First-principles data

At the r2SCAN+D3(BJ)-ATM level, orthorhombic PVO₄ (Cmcm) (remark: not the ground state) shows a formation energy of -2.56 eV/atom.